Calculated properties

At the SCAN level, the (11-20) surface of TlCdSbCl6 (P312) (13.7 Å film) shows a computed energy band gap of 3.57 eV.